## InSbSn [R3m], point defect Cd_In (site 1 of 2), on 1 of 8 sublattice sites
r2SCAN results
substitution energy: 0.07 eV

## Al2As2InN [Cm], point defect Si_N, on 1 of 6 sublattice sites
PBEsol results
substitution energy: 1.99 eV